We ran r2SCAN on HSE06 geometries on a vacancy of Ga in β-Ga2O3 (space group C2/m) (charge +1, spin 1, on the Ga site with 4 O at a mean 1.84 Å, about C1 symmetry) (remark: a lower, rearranged state exists; the state is in doubt) and found that its total net spin on gallium atoms is -0.02 electrons and its total net spin on oxygen atoms is 2.02 electrons.
We ran r2SCAN on HSE06 geometries on interstitial hydrogen neighboring an indium vacancy in InGaZnO4 (space group P2/m) (Ga and Zn ordered in rows, charge -1, spin 1/2, on the In site with 6 O at a mean 2.19 Å, about Cs symmetry) and found that its total net spin on gallium atoms is 0.00 electrons, its total net spin on hydrogen atoms is 0.00 electrons, its total net spin on indium atoms is -0.01 electrons, its total net spin on oxygen atoms is 0.99 electrons and its total net spin on zinc atoms is 0.03 electrons.
We ran r2SCAN on HSE06 geometries on sodium on the gallium site in GaN (charge 0, spin 1, about Cs symmetry) and found that its total net spin on gallium atoms is -0.05 electrons, its total net spin on nitrogen atoms is 2.01 electrons and its total net spin on sodium atoms is 0.04 electrons.
We ran PBEsol on HSE06 geometries on interstitial hydrogen neighboring gallium on the silicon site in α-quartz SiO2 (charge +1, spin 1/2, about C1 symmetry) (remark: HSE06, which gave the structure, may spread the hole too far) and found that its total net spin on gallium atoms is 0.00 electrons, its total net spin on hydrogen atoms is 0.00 electrons, its total net spin on oxygen atoms is 1.02 electrons and its total net spin on silicon atoms is -0.02 electrons.